Simulation summary

- freestanding (101)-oriented tetragonal HfO₂ (P42/nmc) thin film with a thickness of 6 cation layers, indexed on a 3.6 × 3.6 × 5.2 Å cell, 1×2 cell, bare, doped with 2 Al for Hf and 1 O vacancy per 89 Å² cell, dopants in the second cation layer: LDA on r2SCAN+rVV10 geometries (remark: not checked against measurements; the doped film is only metastable) E_sol (α-Al2O3 and m-HfO₂ references) 0.445 eV per Al, vacuum-level offset of the doped film minus that of the undoped film (dopant-side face relative to the opposite face) -0.73 eV